Calculated properties

r2SCAN gives kesterite-type copper zinc silicon sulfide a theoretical smallest valence-to-conduction band gap at the same k-point of 2.062 eV. Experiment gives Cu2ZnSiS4 (wurtz-stannite, Pmn21) a smallest direct gap of 3.32 eV (300 K).
PBEsol gives trigonal In4N2AsSb (P3m1, no. 156) a unit cell dimension a of 3.936 Å, a c lattice constant of 13.39 Å, a crystal density of 6.323 g cm⁻³ and a ⟨d_NN⟩ of 2.338 Å.